| crystal | symmetry | system | functional | remark | result |
|---|---|---|---|---|---|
| alpha-TeO$_{2}$ | - | nitrogen replacing oxygen | r2SCAN | this charge state isn't settled | local moment on the N atom (charge +2, in its PAW sphere) 0.44 μB |
| monoclinic HfO$_{2}$ | P2$_{1}$/c | interstitial nitrogen | r2SCAN | the spin is unsure; a lower state may be missing | local moment on the N atom (charge 0, in its PAW sphere) 0.49 μB |